Computed values

GaAl3S6 [R3], +1.6% biaxial strain in the (0001) plane by DFT-PBE → energy relative to the unstrained cell 5.427 meV/atom, mean in-plane stress, positive in tension 3.083 GPa
orthorhombic Ag₂Cu₂OS [Cmm2], uniaxial strain ∥ [100]: -2% by DFT-PBE → hole mass (harmonic mean over directions) 0.365 m_e, energy relative to the unstrained cell 0.525 meV/atom, uniaxial stress, positive in tension -0.411 GPa
Al3PAs2 [P3m1], +1% biaxial strain in the (0001) plane by PBE0 → computed smallest direct gap 3.534 eV
trigonal CuO₆Zn₅ [P31m] by MACE-MPA-0 (machine-learned potential) → bulk modulus 126 GPa
trigonal AlAs₂Ga₂P [P3m1] by DFT (LDA) → formation energy -0.42 eV/atom
monoclinic GaInN₃Y [C2/m], at 12 GPa by DFT-PBEsol → lattice constant a 13.89 Å, lattice constant b 3.250 Å, lattice constant c 6.353 Å, density 7.536 g/cm³, mean distance to the nearest neighbour 2.152 Å, shortest distance from N to its first shell of neighbours 2.104 Å
tetragonal KNbO₃ [P4mm], +2.4% strain along the [100] axis, no transverse cell relaxation by r²SCAN+D3(BJ) → energy relative to the unstrained cell 8.515 meV/atom, uniaxial stress, positive in tension 8.565 GPa
orthorhombic Ag₅NiSn₂ [Pmm2] by DFT (LDA) → density of states within about 0.2 eV of the Fermi level 0.333 states/eV per atom, shear modulus (Hill average) 33.34 GPa, Young's modulus (Hill average) 91.87 GPa, Poisson's ratio (Hill average) 0.378, longitudinal speed of sound in a polycrystal 4.034 km/s, transverse speed of sound in a polycrystal 1.788 km/s
wurtzite CdO by DFT (r2SCAN) (remark: doubtful: so small a gap may close between the k-points) → computed band gap 0.05 eV [experiment: CdO (Fm-3m): optical gap = 2.3 eV (direct)]
trigonal SeTeTi [P3m1] by MACE-MPA-0 (machine-learned potential) (remark: doubtful: it includes the strain energy of another functional's geometry) → formation energy -0.93 eV/atom
trigonal Cd₆S₃Se₂Te [P3m1] by SevenNet-l3i5 (machine-learned potential) → lowest optical phonon at the zone centre (negative if imaginary) 20.43 cm⁻¹
orthorhombic Al₃PSb₂ [Imm2], lattice parameters set to Ga₃PSb₂ values by DFT-PBEsol → shear modulus (Hill average) 33.12 GPa, Young's modulus (Hill average) 85.67 GPa, Poisson's ratio (Hill average) 0.293, longitudinal speed of sound in a polycrystal 5.407 km/s, transverse speed of sound in a polycrystal 2.925 km/s